Simulation summary

isolated neutral Hf–Os diatomic system, lowest-lying state found, measured from the free-atom dissociation limit by scalar-relativistic PBE0 (remark: not checked against measurements) => interaction energy at a separation of 0.45 Å 7237.3 eV, interaction energy at a separation of 0.5 Å 5084.0 eV, interaction energy at a separation of 0.6 Å 2570.6 eV, interaction energy at a separation of 0.7 Å 1382.3 eV, interaction energy at a separation of 0.8 Å 777.9 eV, interaction energy at a separation of 0.9 Å 448.3 eV